[r2SCAN on HSE06 geometries] zincblende SiGe, Ag_Si, an ordered alloy, charge +1, spin 1, about Cs symmetry, nucleus: Ge with 3 Si at 2.38 to 2.39 Å and 1 Ag at 2.52 Å, with the most spin (remark: the isotropic part lacks core polarization): isotropic hyperfine coupling A_iso of the ⁷³Ge nucleus = -19.6 MHz, b(⁷³Ge) (hyperfine tensor with A∥ = a + 2b) = -7.32 MHz
[DD-PBE0 on HSE06 geometries] diamond-cubic Ge [Fd-3m], Sb on Ge's site next to a vacancy of Ge, at the measured lattice, charge -2, spin 1/2, about Cs symmetry, nucleus: Ge with 4 Ge at 2.45 to 2.46 Å, 4.28 Å from the atom with the most spin, mean of 2 alike (remark: probably depends on the cell's size; the isotropic part lacks core polarization): isotropic hyperfine coupling A_iso of the ⁷³Ge nucleus = -3.07 MHz, b(⁷³Ge) (hyperfine tensor with A∥ = a + 2b) = -1.11 MHz
[DD-PBE0 on HSE06 geometries] monoclinic ZrO2 [P21/c], Ge on Zr's site next to Sr on Zr's site, charge -1, spin 1/2, about C1 symmetry, nucleus: Ge with 6 O at 1.85 to 2.05 Å, part of the defect, 2.92 Å from the atom with the most spin (remark: this charge is never the stable one; the isotropic part lacks core polarization): isotropic hyperfine coupling A_iso of the ⁷³Ge nucleus = 6.81 MHz, b(⁷³Ge) (hyperfine tensor with A∥ = a + 2b) = 0.19 MHz
[HSE06] hexagonal La2O3 [P-3m1], Ge_La–O_i pair, charge 0, spin 1/2, about C1 symmetry, nucleus: Ge with 4 O at 1.76 to 1.78 Å, part of the defect, 3.1 Å from the atom with the most spin (remark: this charge is never the stable one; the isotropic part lacks core polarization): isotropic hyperfine coupling A_iso of the ⁷³Ge nucleus = 9.12 MHz, b(⁷³Ge) (hyperfine tensor with A∥ = a + 2b) = 0.18 MHz